2H-aluminum nitride, K incorporated on the Al sublattice (KAl), spin magnetic moments of 0 and 1 μB in charge states 0 and -1, respectively by r2SCAN meta-GGA (remark: the spin is unsure; may be a broken-symmetry spin state; the carrier changes its orbital on the way; from an extrapolated curve; such barriers missed their lab check, and real ones can be far lower) => classical barrier for hole capture at charge state -1 (configuration-coordinate diagram) 0.34 eV
V_Ga near the Al2O3/In0.5Ga0.5As(001) interface with As termination, 2.4 Å into the In0.5Ga0.5As from interface 1, the upper As-terminated (001) face of In0.5Ga0.5As against Al2O3, at a site bonded to 4 As, Fermi level at the VBM of In0.5Ga0.5As, against α-Ga by r2SCAN meta-GGA (remark: one site in one model; includes a wider rearrangement of the stack; not converged with the cell's size; a lower state of another sort isn't counted; not checked against measurements) => defect formation energy in charge state 0 2.54 eV